Computed values

* scheelite ErVO$_4$, (001) surface, t$_{film}$ = 5.5 Å: DFT-PBEsol electron affinity 6.30 eV
* tetragonal Pb$_4$GeSe$_5$ (I4), (110) surface, t$_{film}$ = 13.4 Å: DFT-PBEsol electron affinity 3.59 eV
* tetragonal Cs$_2$NbSeCl$_5$ (I4mm), (100) surface, t$_{film}$ = 14.6 Å: DFT-PBEsol electron affinity 4.63 eV
* triclinic MgTiO$_3$ (P$\bar{1}$), (100) surface, t$_{film}$ = 20.1 Å: DFT-HSE06 electron affinity 1.28 eV
* trigonal CsRhSe$_2$ (P$\bar{3}$m1), (11$\bar{2}$0) surface, t$_{film}$ = 11.6 Å: rev-vdW-DF2 electron affinity 2.82 eV
* La2NiTiO6 (R-3), (11-20) surface, 5.6 Å film: DFT-PBEsol (remark: not the ground state) electron affinity 4.21 eV
* orthorhombic Al$_2$PSb (Pmc2$_1$), (110) surface, t$_{film}$ = 10.6 Å: LAK electron affinity 3.63 eV
* BaSO4 (Pnma), (100) surface, 8.8 Å film: HSE12+SOC electron affinity 0.75 eV
* CaPb2Br6, Se substituting for Br (next to 3 Pb) in a sheet, 1 in 18: DFT-r2SCAN electron affinity 6.41 eV
* monoclinic SbSe$_2$ (C2/m), atomically thin sheet, 2 layers thick: r2SCAN+D3(BJ) electron affinity 4.09 eV
* tetragonal Na$_2$TlPO$_4$ (I$\bar{4}$2m), (100) surface, t$_{film}$ = 14.1 Å: PBEsol+D3(BJ) electron affinity 3.13 eV
* tetragonal Sr$_2$CaBN$_3$ (P4/mmm), (110) surface, t$_{film}$ = 13.0 Å: DFT-r2SCAN electron affinity 1.35 eV
* alpha-TeO2 (P41212), (100) surface, 12.1 Å film: DFT-r2SCAN electron affinity 2.61 eV
* monoclinic Li$_2$Ba$_2$ZrS$_5$ (C2/m), (010) surface, t$_{film}$ = 6.0 Å: mTASK electron affinity 3.03 eV
* orthorhombic PbO$_2$ (Pnma), (001) surface, t$_{film}$ = 5.6 Å: BEEF-vdW electron affinity 7.36 eV
* tetragonal Cs$_2$AgCl$_7$ (I4/mmm), (010) surface, t$_{film}$ = 7.6 Å: DFT-HSE06 electron affinity 5.72 eV
* monoclinic PbCdOCl$_2$ (P2$_1$/c), (010) surface, t$_{film}$ = 12.0 Å: DFT-PBEsol electron affinity 3.60 eV
* trigonal GaAlNP (P3m1), (11$\bar{2}$0) surface, t$_{film}$ = 5.2 Å: DFT-PBEsol electron affinity 4.42 eV
* Mg3WO6 (P21/c), (001) surface, 11.3 Å film: N12-SX electron affinity 2.02 eV
* chalcopyrite LiAlTe$_2$, (110) surface, t$_{film}$ = 15.7 Å: DFT (LDA) electron affinity 3.78 eV
* Ba2CdB2O6 (C2/m), (100) surface, 4.2 Å film: DFT-HSE06 electron affinity 1.22 eV
* hexagonal Rb$_2$NaP (P6$_3$/mmc), (10$\bar{1}$0) surface, t$_{film}$ = 9.1 Å: DFT-HSE06 electron affinity 2.01 eV
* tetragonal SnGeSe$_4$ (P$\bar{4}$2c), (101) surface, t$_{film}$ = 15.1 Å: BEEF-vdW electron affinity 5.04 eV
* monoclinic Ag$_2$MnCr$_2$S$_6$ (C2/m), (010) surface, t$_{film}$ = 15.4 Å: r2SCAN+rVV10 electron affinity 4.99 eV
* rhombohedral CsLaTe$_2$ (R$\bar{3}$m), (11$\bar{2}$0) surface, t$_{film}$ = 14.1 Å: DFT-HSE06 electron affinity 2.41 eV
* orthorhombic ZrGeSSe$_3$ (Cmc2$_1$), atomically thin sheet, 2 layers thick: rev-vdW-DF2 electron affinity 4.27 eV
* monoclinic KCNSe (P2$_1$/c), (010) surface, t$_{film}$ = 3.7 Å: DFT-r2SCAN electron affinity 1.21 eV
* orthorhombic BaCu$_2$HfSe$_4$ (I222), (001) surface, t$_{film}$ = 12.7 Å: DFT-HSE06 electron affinity 3.12 eV
* monoclinic Hg$_5$S$_3$Se$_2$ (C2), (100) surface, t$_{film}$ = 9.5 Å: WC electron affinity 4.62 eV
* GdBiO4 (P21/c), (001) surface, 11.6 Å film: DFT-PBEsol electron affinity 5.41 eV
* MgB2C2 (Pnnm), (001) surface, 6.9 Å film: mBEEF electron affinity 3.64 eV
* trigonal CaAg$_2$S$_2$ (P$\bar{3}$m1), (10$\bar{1}$1) surface, t$_{film}$ = 9.5 Å: WC electron affinity 3.68 eV